Simulation summary

Q: What does DFT (PBEsol) give for trigonal silver indium scandium oxide Ag2InScO4 (No. 164)?
A: The electron band mass is 0.38 m₀.

Task: estimate the PET-OMAD-S (machine-learned potential) result for trigonal scandium indium aluminum nitride Sc3In2AlN6 (No. 156).
Answer: atomic volume 11 Å^3/atom

Q: What does DFT (PBE) give for Mn2AlO4 (Imma) (+0.5% biaxial strain in the (001) plane)?
A: The maximum first-shell bond length around manganese is 2.171 Å and the out-of-plane strain ε_⊥ for the (001) orientation is -0.441 %.

Task: estimate the r2SCAN meta-GGA result for C15 ZrZn2.
Answer: density of states within about 0.2 eV of the Fermi energy 1.210 states/eV per atom

Task: estimate the DFT (PBEsol) result for cubic iron lead tantalum oxide FePb2TaO6 (No. 225) (remark: not the ground state).
Answer: magnetization M 0.5 Bohr magnetons per atom

Task: estimate the DFT (PBEsol) result for monoclinic indium silver oxide In3Ag5O4 (No. 12).
Answer: density of states within about 0.4 eV of the Fermi energy 0.229 states/eV per atom

Q: What does DFT (PBE) give for tetragonal manganese tin germanide Mn5Sn3Ge4 (No. 107)?
A: The atomic volume is 17 Å^3/atom.

Q: What does SevenNet-l3i5 (machine-learned potential) give for cubic Co-Al compound CoAl3 (No. 221) (-2.4% axial strain in the [111] direction)?
A: The lowest zone-center optical phonon frequency (negative if imaginary) is 133.0 cm-1.

Task: estimate the AM05 result for Rb2HgF4 (I4/mmm) (at 2 GPa).
Answer: electron band mass 0.60 m₀

Task: estimate the DFT (PBE) result for SnC7 (P-43m).
Answer: B_0 265 GPa

Task: estimate the PET-OMat-S (machine-learned potential) result for VMn2 (P-3m1).
Answer: lowest zone-center optical phonon frequency (negative if imaginary) -56.36 cm-1

Q: What does r2SCAN meta-GGA give for tetragonal rubidium cobalt tantalum oxide RbCo2Ta3O10 (No. 123)?
A: The magnetization M is 0.4 Bohr magnetons per atom.